Calculated properties

An Ar interstitial defect (Ar$_{i}$) in antimonselite (Sb$_2$Se$_3$) was studied in HSE06 (remark: this charge state isn't settled), where its d$_{min}$(Ar–Se), q = 0 equals 3.04 Å and its d$_{min}$(Ar–Se), q = -2 equals 3.08 Å.